We ran r²SCAN+rVV10 on the band of the Si-O stretch of OH bonded to Hf and Si (mixed with the motion of the slab's own bonds; one mode per cell) at the reacting site before the step O-HfCl3* + H2O → O-HfCl2(OH)* + HCl (earlier: HfCl4 binds at O-H and loses Cl as HCl) on α-cristobalite SiO2(101) with 4.9 single silanols per nm² (1.6 nm² cell) (remark: not checked against measurements; less sure, as it couples to atoms that were held) and found that its absolute IR intensity A per cell (E-field perpendicular to the surface) is 36 km/mol.
When the band of the symmetric Si-H stretch of SiH2 bonded to C and Ge (one mode per cell) at the reacting site after the step SiH3CH3(g) → SiH2CH3* + H* (at neighbouring atoms of two dimers in one row (bare Ge and bare Ge)) on clean 2×1-reconstructed Si(001) surface (computational cell 2.4 nm² in area) is calculated with PBEsol (remark: not checked against measurements; the product may have lower forms), the absolute IR intensity A per cell (E-field perpendicular to the surface) is 25 km/mol.